Q: What does HSE06 hybrid DFT give for a Si dangling bond (backed by two N and one O) near the interface of Si4O5N2 on Si(001) (4.1 Å into the amorphous Si4O5N2 from interface 1, total charge 0, reaction: Si-H + H2O → Si-OH + H2) (remark: one path at one site in one model; an end point may not be fully relaxed; not checked against measurements)?
A: The forward activation energy is 0.07 eV, the reverse barrier is 1.96 eV and the total-energy change from initial to final state is -1.88 eV.

Task: estimate the RPBE result for an N dangling bond (back-bonded to two Si) near the nitrided SiO2/Si(110) interface (0.3 Å into the amorphous SiO2 from interface 2, total charge 0, reaction: N-H → bare N + H in a nearby bond) (remark: one path at one site in one model; not checked against measurements).
Answer: forward activation energy 2.90 eV, reverse barrier 0.88 eV and total-energy change from initial to final state 2.02 eV

Q: What does LC-ωPBE give for a near-interface Si dangling bond with three C neighbours in SiO2 on the polar 4H-SiC surfaces (0.8 Å into the 4H-SiC from interface 1, the Si face, (0001), of 4H-SiC against SiO2, total charge 0, reaction: Si• + H2 → Si-H + H) (remark: one path at one site in one model; the released atom ends up bonded, not free; the same calculation in HSE06 missed its lab check)?
A: The forward activation energy is 1.07 eV, the reverse barrier is 2.48 eV and the total-energy change from initial to final state is -1.42 eV.

Task: estimate the r2SCAN meta-GGA result for an unsaturated Ga bond with As_2O back-bonds near the interface of Al2O3 on cation-terminated In0.5Ga0.5As(001) (0.5 Å into the In0.5Ga0.5As from interface 2, the lower cation-terminated (001) face of In0.5Ga0.5As against Al2O3, total charge 0, reaction: Ga-H → H in one of that atom's back bonds) (remark: one path at one site in one model; the bonds that change differ from those named; not checked against measurements).
Answer: forward activation energy 1.59 eV, reverse barrier 0.91 eV and total-energy change from initial to final state 0.68 eV

Q: What does HSE06 hybrid DFT give for an O vacancy near the interface of amorphous HfO2 on amorphous In3GaZn2O8 (1.2 Å into the amorphous In3GaZn2O8 from interface 1, total charge +1, reaction: H in the O vacancy → the vacancy + H on a nearby anion) (remark: one path at one site in one model; not checked against measurements)?
A: The forward activation energy is 0.88 eV.

Q: What does r2SCAN+rVV10 give for an O vacancy near the interface of amorphous SiO2 on amorphous InGaZnO4 (model 2) (5.4 Å into the amorphous SiO2 from interface 1, total charge 0, reaction: Si-Si + HF → Si-F + H-Si) (remark: one path at one site in one model; not checked against measurements)?
A: The forward activation energy is 1.97 eV, the reverse barrier is 2.87 eV and the total-energy change from initial to final state is -0.91 eV.

Task: estimate the RPBE result for a regular Si-O bond near the interface of SiO2 on Si0.75Ge0.25(001) strained to Si (0.6 Å into the Si0.75Ge0.25 from interface 1, total charge 0, reaction: Si-O + H2 → Si-H + H-O) (remark: one path at one site in one model; the reactants have a lower arrangement; not checked against measurements).
Answer: forward activation energy 2.22 eV and total-energy change from initial to final state 1.70 eV

Q: What does HISS give for a Si3≡Si• dangling bond near the Al2O3/Si(001) interface (0.9 Å into the Si from interface 1, the upper (001) face of Si against Al2O3, total charge 0, reaction: Si• + NH3 → Si-NH2 + H) (remark: one path at one site in one model; the bonds that change differ from those named; the released atom ends up bonded, not free; not checked against measurements)?
A: The forward activation energy is 2.02 eV.

Task: estimate the r2SCAN meta-GGA result for a Ge dangling bond (backed by three Ge) near the interface of Al2O3 on Ge(001) (0.6 Å into the Ge from interface 2, the lower (001) face of Ge against Al2O3, total charge +1, reaction: Ge-H + H on an anion → bare Ge + H2) (remark: one path at one site in one model; a doubtful saddle; no saddle lies above both ends; the reactants have a lower arrangement; a lower spin state wasn't relaxed; not checked against measurements).
Answer: forward activation energy 1.89 eV

Q: What does r2SCAN meta-GGA give for host In-O bond close to the interface of an amorphous Al2O3 film on amorphous In3GaZn2O8 (3.3 Å into the amorphous In3GaZn2O8 from interface 2, total charge 0, reaction: among the atoms of In-O + HF, a step that breaks Zn-O and O-H and forms Zn-O, Zn-O and O-H) (remark: one path at one site in one model; a more direct path may be much lower; not checked against measurements)?
A: The forward activation energy is 1.08 eV and the reverse barrier is 1.42 eV.

Q: What does HSE06 hybrid DFT give for trivalent Si center back-bonded to two Si atoms and one O atom near the interface of Si(001)/SiO2/HfO2 (0.5 Å into the Si from interface 4, the lower (001) face of Si against SiO2, total charge 0, reaction: Si-H + NH3 → Si-NH2 + H2) (remark: one path at one site in one model; the molecule starts bonded to another atom; not checked against measurements)?
A: The forward activation energy is 2.67 eV.

Q: What does r2SCAN meta-GGA give for a Si dangling bond (backed by three Si, a centre of the Pb family) near the interface of Si2N2O on Si(001) (0.8 Å into the Si from interface 1, total charge 0, reaction: Si-H → bare Si + H in a nearby bond) (remark: one path at one site in one model; more than one step, with one saddle converged; the same calculation in HSE06 missed its lab check)?
A: The forward activation energy is 2.62 eV and the reverse barrier is 0.87 eV.

Q: What does HSE06 hybrid DFT give for defect-free O site near the all-amorphous interface of Al2O3 on InGa3Zn2O8 (0.3 Å into the amorphous InGa3Zn2O8 from interface 1, total charge +1, reaction: O-H → H on another O, sought towards the channel's middle) (remark: one path at one site in one model; not checked against measurements)?
A: The forward activation energy is 0.32 eV, the reverse barrier is 0.69 eV and the total-energy change from initial to final state is -0.37 eV.

Q: What does HSE06 hybrid DFT give for defect-free O site near the all-amorphous interface of HfO2 on In2O3 (2.0 Å into the amorphous HfO2 from interface 1, total charge +1, reaction: O-H → H on another O, sought towards the channel's middle) (remark: one path at one site in one model; an end point may not be fully relaxed; not checked against measurements)?
A: The forward activation energy is 0.31 eV, the reverse barrier is 1.46 eV and the total-energy change from initial to final state is -1.15 eV.

Task: estimate the HSE06 hybrid DFT result for O vacancy near the amorphous HfO2/amorphous InGaZnO4 interface (0.8 Å into the amorphous InGaZnO4 from interface 1, total charge +2, reaction: H in the O vacancy + H on a nearby anion → the vacancy + H2) (remark: one path at one site in one model; not checked against measurements).
Answer: forward activation energy 1.45 eV, reverse barrier 0.45 eV and total-energy change from initial to final state 1.00 eV

Task: estimate the HISS result for a dangling bond on an N atom bonded to two Si, near Si3N4/polar-Al0.25Ga0.75N interfaces (3.3 Å into the amorphous Si3N4 from interface 1, the metal face, (0001), of Al0.25Ga0.75N against Si3N4, total charge 0, reaction: N-H + H′2 → N-H′ + HH′) (remark: one path at one site in one model; not checked against measurements).
Answer: forward activation energy 2.06 eV, reverse barrier 2.06 eV and total-energy change from initial to final state 0.00 eV

Task: estimate the HISS result for a Si dangling bond (backed by two O and one Ge) near the interface of SiO2 on Ge(001) (1.1 Å into the amorphous SiO2 from interface 2, total charge 0, reaction: Si• + HF → Si-F + H) (remark: one path at one site in one model; the released atom ends up bonded, not free; not checked against measurements).
Answer: forward activation energy 0.29 eV

Q: What does LC-ωPBE give for an N dangling bond with three Ga back bonds close to the interface of Al2O3 on (0001) GaN (1.0 Å into the GaN from interface 2, the N face, (000-1), of GaN against Al2O3, total charge 0, reaction: N• + H2 → N-H + H) (remark: one path at one site in one model; the start is hardly a minimum; not checked against measurements)?
A: The forward activation energy is 0.03 eV and the total-energy change from initial to final state is -0.63 eV.

Task: estimate the HISS result for a silicon dangling bond back-bonded to three nitrogen atoms near the interface of Si3N4 on polar GaN faces (5.1 Å into the amorphous Si3N4 from interface 2, the N face, (000-1), of GaN against Si3N4, total charge +1, reaction: Si-H + H on an anion → bare Si + H2) (remark: one path at one site in one model; the H2 is bound to the site; not checked against measurements).
Answer: forward activation energy 2.26 eV, reverse barrier 0.15 eV and total-energy change from initial to final state 2.11 eV

Task: estimate the HSE06 hybrid DFT result for O vacancy near the amorphous HfO2/amorphous InGaZn4O7 interface (0.9 Å into the amorphous InGaZn4O7 from interface 2, total charge 0, reaction: the O vacancy + H2 → 2 H on its cations) (remark: one path at one site in one model; an end point may not be fully relaxed; more than one step, with one saddle converged; not checked against measurements).
Answer: forward activation energy 0.43 eV and reverse barrier 0.84 eV

Q: What does r2SCAN meta-GGA give for host In-O bond close to the interface of an amorphous Al2O3 film on amorphous InGaZn4O7 (2.0 Å into the amorphous InGaZn4O7 from interface 2, total charge 0, reaction: In-O + H2O → In-OH + H-O) (remark: one path at one site in one model; more than one step, with one saddle converged; not checked against measurements)?
A: The forward activation energy is 0.65 eV and the reverse barrier is 0.49 eV.

Task: estimate the HISS result for host Si-O bond close to the interface of an amorphous HfO2 film on amorphous SiO2 (1.3 Å into the amorphous SiO2 from interface 1, total charge 0, reaction: Si-O + a free H atom → Si• + H-O) (remark: one path at one site in one model; the bonds that change differ from those named; the path may cross electronic states; an end point may not be fully relaxed; more than one step, with one saddle converged; not checked against measurements).
Answer: forward activation energy 2.13 eV

Q: What does HSE06 hybrid DFT give for a vacant O site near the boundary between HfO2/SiO2 and a Si0.75Ge0.25(001) layer constrained to the in-plane Si lattice constant (0.7 Å into the amorphous SiO2 from interface 1, the upper (001) face of Si0.75Ge0.25 against SiO2, total charge 0, reaction: Si-Si + H2 → Si-H + H-Si) (remark: one path at one site in one model; the reactants have a lower arrangement; not checked against measurements)?
A: The forward activation energy is 1.19 eV and the total-energy change from initial to final state is -1.21 eV.

Q: What does HISS give for an As dangling bond (backed by two Ga) near the interface of Al2O3 on As-terminated GaAs(001) (0.7 Å into the GaAs from interface 1, the upper As-terminated (001) face of GaAs against Al2O3, total charge 0, reaction: As• + H2 → As-H + H) (remark: one path at one site in one model; a route with other bond changes is lower; the released atom ends up bonded, not free; not checked against measurements)?
A: The forward activation energy is 0.58 eV.

Q: What does HISS give for a C dangling bond (backed by three C) near the interface of SiO2 on diamond(111) (0.8 Å into the diamond from interface 2, total charge 0, reaction: C• + H2 → C-H + H) (remark: one path at one site in one model; not checked against measurements)?
A: The forward activation energy is 0.18 eV, the reverse barrier is 0.41 eV and the total-energy change from initial to final state is -0.23 eV.

Q: What does HISS give for O vacancy near the amorphous HfO2/amorphous InGa3Zn2O8 interface (2.0 Å into the amorphous HfO2 from interface 1, total charge +2, reaction: H in the O vacancy + H on a nearby anion → the vacancy + H2) (remark: one path at one site in one model; not checked against measurements)?
A: The forward activation energy is 0.90 eV, the reverse barrier is 0.69 eV and the total-energy change from initial to final state is 0.21 eV.

Q: What does r2SCAN meta-GGA give for a regular In-O bond near the interface of amorphous Al2O3 on amorphous InGaZnO4 (2.0 Å into the amorphous InGaZnO4 from interface 1, total charge 0, reaction: In-O + NH3 → In-NH2 + H-O) (remark: one path at one site in one model; the bonds that change differ from those named; an end point may not be fully relaxed; more than one step, with one saddle converged; not checked against measurements)?
A: The forward activation energy is 1.02 eV.

Q: What does r2SCAN+rVV10 give for an O dangling bond (backed by one Hf) near the interface of amorphous HfO2 on monolayer WS2 (1.4 Å into the amorphous HfO2 from interface 1, total charge 0, reaction: O-H + H′2 → O-H′ + HH′) (remark: one path at one site in one model; more than one step, with one saddle converged; not checked against measurements)?
A: The forward activation energy is 1.59 eV and the reverse barrier is 1.53 eV.

Q: What does HSE06 hybrid DFT give for an Si2N• center near the Si3N4/Si(001) interface (0.1 Å into the Si from interface 2, total charge 0, reaction: N• + H2 → N-H + H) (remark: one path at one site in one model; the released atom ends up bonded, not free; not checked against measurements)?
A: The forward activation energy is 0.08 eV.

Task: estimate the r2SCAN meta-GGA result for V_O near the amorphous-Al2O3/ZnO(11-20) interface (2.3 Å into the ZnO from interface 1, total charge +1, reaction: H in the O vacancy → the vacancy + H on a nearby anion) (remark: one path at one site in one model; not checked against measurements).
Answer: forward activation energy 1.51 eV

Task: estimate the RPBE result for a Ge dangling bond (backed by two Si and one Ge) near the interface of SiO2 on relaxed Si0.5Ge0.5(001) (0.9 Å into the Si0.5Ge0.5 from interface 1, total charge 0, reaction: Ge• + H2O → Ge-OH + H) (remark: one path at one site in one model; the released atom ends up bonded, not free; not checked against measurements).
Answer: forward activation energy 0.87 eV